Calculated properties

crystal & symmetry & system & method & remark & result \\
\hline
K2PtSe2 & Immm & shear strain of +2.25% between the [100] and [010] directions & DFT (LDA) & - & calculated band gap 0.76 eV \\
SnCdS2 & P3m1 & - & PET-MAD-S 1.6 (machine-learned potential) & - & volume 25.8 Å³/atom \\
ScInN2 & R3m & uniaxially strained by -0.75% along [0001] & GW (G0W0@HSE06) & - & calculated minimum direct energy gap 2.493 eV \\
TaTi2Co9 & P-3m1 & - & r2SCAN+rVV10 & - & volume 11.2 Å³/atom \\
HfSiO4 (hafnium silicate) & Pnc2 & in the SiGeO4 lattice & DD-PBE0 & - & calculated minimum direct energy gap 7.619 eV \\
SO3 (sulfur trioxide) & P21/c & - & rVV10 & without LO-TO splitting & ω_max(Γ) 1429 cm-1 \\
In2SeI4 & I4/mmm & - & PET-OMAD-S (machine-learned potential) & - & lowest zone-center optical phonon frequency (negative if imaginary) 29.43 cm-1 \\
LaOH & R-3m & on the lattice of AcOH & DFT-r2SCAN & - & calculated band gap 3.31 eV \\